Simulation summary

We ran HSE06 hybrid DFT on Sr4ZnCdO6 [C2/m] (remark: doubtful: it includes the strain energy of another functional's geometry) and found that its excess enthalpy over a mechanical mixture of Immm Sr₂ZnO₃ and Immm Sr₂CdO₃ is -2.389 meV/atom.